First-principles data

formula & symmetry & system & functional & result \\
\hline
AlAgPtRu & F-43m & - & AM05 & density of states within about 0.2 eV of the Fermi level 0.920 states/eV per atom; mean Fermi velocity 3.341 10⁵ m/s \\
Al2Zr4CN & P-3m1 & on the lattice of Ti4Al2CN & DFT (PBEsol) & density of states within about 0.2 eV of the Fermi level 0.490 states/eV per atom \\
CuNa2O2 & I4/mmm & - & DFT (PBE) & density of states within about 0.2 eV of the Fermi level 0.499 states/eV per atom; spin polarisation near the Fermi level -97.10 %; largest spin moment on one atom 0.366 μB \\
Ge2SiC & P-4m2 & +3% biaxial strain in the (001) plane & DFT (PBEsol) & density of states within about 0.2 eV of the Fermi level 0.065 states/eV per atom; shear modulus (Hill average) 71.15 GPa; Young's modulus (Hill average) 170.2 GPa; elastic constant C11 174.4 GPa; elastic constant C12 37.59 GPa; elastic constant C13 61.82 GPa \\
Nb2VCN2 & P-6m2 & on the lattice of TaNb2CN2 & r2SCAN meta-GGA & density of states within about 0.2 eV of the Fermi level 0.466 states/eV per atom; Drude plasma energy (mean over directions) 3.571 eV; Drude plasma energy (in the basal plane) 4.247 eV; resistivity times mean free path, ρλ (mean over directions) 15.63 10⁻¹⁶ Ω m²; resistivity times mean free path, ρλ (in the basal plane) 11.01 10⁻¹⁶ Ω m²; resistivity times mean free path, ρλ (along c) 96.81 10⁻¹⁶ Ω m² \\
CaCu5-type Cu5Y & - & - & DFT-LDA & density of states within about 0.2 eV of the Fermi level 0.518 states/eV per atom \\
fcc calcium & Fm-3m & - & PBE+D3(BJ) & density of states within about 0.2 eV of the Fermi level 1.271 states/eV per atom; mean Fermi velocity 3.575 10⁵ m/s; Drude plasma energy (mean over directions) 4.027 eV; resistivity times mean free path, ρλ (mean over directions) 11.98 10⁻¹⁶ Ω m² \\
alpha-Sn & Fd-3m & +2.25% biaxial strain in the (110) plane, other dimensions held & PW91 & density of states within about 0.2 eV of the Fermi level 0.110 states/eV per atom; energy relative to the unstrained cell 9.463 meV/atom; mean in-plane stress, positive in tension 1.758 GPa \\